According to r²SCAN on HSE06 geometries, a pair made of F on the O site and Y on the Hf site (F_{O}–Y_{Hf}) in HfO2 (space group Pca21) (q = +1, S = 1/2, 3-fold coordinated O site with a mean Hf–O distance of 2.10 Å, approximate C1 symmetry) (remark: the electron may be partly the host's own) has a N↑ − N↓ summed over all F atoms of 0.00 electrons, a N↑ − N↓ summed over all Hf atoms of -0.04 electrons, a N↑ − N↓ summed over all O atoms of 1.04 electrons and a N↑ − N↓ summed over all Y atoms of 0.00 electrons.